DFT results

PBEsol gives the band of the bend of CH bonded to two C and Hf (mixed with the Si-O stretch of OH bonded to Si; the 5th highest in wavenumber of 6 such; 5 modes per cell) at the reacting site after the step O-H* + HfCp2Cl2 → O-Hf(C5H5)2Cl* + HCl on low-cristobalite SiO2(101) (single-silanol coverage: 4.9 nm⁻²) (lateral cell size 1.6 nm²) (remark: not checked against measurements; the product may have lower forms) an IR intensity per cell from the dynamic dipole normal to the surface of 13 km/mol.